Compound; Space group; Functional; Magnetic moment [μB/atom]
monoclinic Bi3 Gd1 O6; P2₁/m; r2SCAN+rVV10; 0.00
monoclinic Au2 Ca1 Mg1; P2₁/m; r²SCAN; 0.00
elpasolite Cs₂NaInF₆; -; r2SCAN+rVV10; 0.00
cubic Al2 Li1 Pt1; Fm3̄m; r²SCAN; 0.00
HfOs2Si2; I4/mmm; r²SCAN; 0.00
trigonal As2 Ba1 Cd1 Li2; P3m1; r²SCAN; 0.00
Na2CdH4; Pbam; r²SCAN; 0.00
orthorhombic Gd4 O4 Se3; Amm2; r²SCAN; 0.00
triclinic Co1 F1 Li1 O4 P1; P1̄; r²SCAN; 0.00
tetragonal Li1 Na2 Sb2 Sc1; P4̄m2; r²SCAN; 0.00
NiAs-type titanium arsenide; P6₃/mmc; r²SCAN; 0.00
rhombohedral P1 S1 Y2; R3̄m; r²SCAN; 0.00
orthorhombic Mg1 Ni1 P1; Pnma; r²SCAN; 0.00
rhombohedral Bi1 F6 Ru1; R3̄; r²SCAN; 0.00
orthorhombic Ba2 P2 Zn1; Ibam; r²SCAN; 0.00
tetragonal Ca7 Fe2 O10; I4/mmm; r2SCAN+U; 0.00